r2SCAN meta-GGA gives Ga2 Pt4 Sc1 Zn1 (space group P4/mmm, No. 123) an E_form of -0.81 eV atom⁻¹.
r²SCAN+rVV10 predicts that TlCeFeS3 (space group Cmcm) has an E_form of -1.25 eV atom⁻¹.
r2SCAN meta-GGA gives Ag3 Ga7 (space group C2/m, No. 12) an E_form of 0.09 eV atom⁻¹.
r2SCAN meta-GGA gives NiIrCu14 (space group Amm2) an E_form of 0.03 eV atom⁻¹.
r²SCAN+rVV10 predicts that Nb1 Ni2 Se2 Te1 (space group P21/m, No. 11) has an E_form of -0.55 eV atom⁻¹.
r2SCAN meta-GGA predicts that Al4 V5 Zn1 (space group P4/mmm, No. 123) has an E_form of -0.27 eV atom⁻¹.
r2SCAN meta-GGA predicts that Ce3AlC (space group Pm-3m) has an E_form of -0.33 eV atom⁻¹.
r2SCAN meta-GGA gives H1 Mg2 N1 (space group I41/amd, No. 141) an E_form of -0.73 eV atom⁻¹.
r2SCAN meta-GGA gives RbHg2 (space group Imma) an E_form of -0.29 eV atom⁻¹.
r2SCAN meta-GGA gives Al2 Be1 Se4 (space group I-4, No. 82) an E_form of -0.99 eV atom⁻¹.
r2SCAN meta-GGA predicts that N1 Ni2 Sn2 Sr2 (space group C2/m, No. 12) has an E_form of -0.56 eV atom⁻¹.
r²SCAN+rVV10 predicts that C18H17N3OS (space group P-1) has an E_form of -0.07 eV atom⁻¹.
r2SCAN meta-GGA gives Hf4 Pd3 Pt1 (space group Pm, No. 6) an E_form of -0.81 eV atom⁻¹.
r²SCAN+rVV10 predicts that As1 In2 Li1 Se2 (space group I-4m2, No. 119) has an E_form of -0.80 eV atom⁻¹.
Experiment gives O3 V2 (R-3c) a formation enthalpy of -1230 kJ/mol (298 K). r²SCAN+U predicts that O3 V2 (space group P-1, No. 2) has an E_form of -2.45 eV atom⁻¹.
r2SCAN meta-GGA predicts that Al1 Li2 Mg1 Pd4 (space group R-3m, No. 166) has an E_form of -0.71 eV atom⁻¹.
Measurements on Cu2 Sn1 Te3 (phase not stated) find a formation enthalpy of -118.7 kJ/mol (298 K, EMF). r²SCAN+rVV10 predicts that Cu2 Sn1 Te3 (space group Fdd2, No. 43) has an E_form of -0.15 eV atom⁻¹.
r²SCAN+rVV10 gives Cs2 O3 Sn2 (space group I213, No. 199) an E_form of -1.63 eV atom⁻¹.
r2SCAN meta-GGA predicts that Ag4 Al3 Ca2 Zn1 (space group P-4m2, No. 115) has an E_form of -0.22 eV atom⁻¹.
r²SCAN+rVV10 predicts that Bi1 K1 Na1 Rb1 (space group P63mc, No. 186) has an E_form of -0.51 eV atom⁻¹.
r²SCAN+rVV10 gives Br2 Cl3 Fr5 (space group C2/m, No. 12) an E_form of -2.08 eV atom⁻¹.
r2SCAN meta-GGA gives LaPdPtGa2 (space group P4/nmm) an E_form of -1.00 eV atom⁻¹.
r2SCAN meta-GGA predicts that Ag1 Al12 Mg16 (space group R3m, No. 160) has an E_form of -0.01 eV atom⁻¹.
r2SCAN meta-GGA gives La3Ni2Ge2 (space group Immm) an E_form of -0.69 eV atom⁻¹.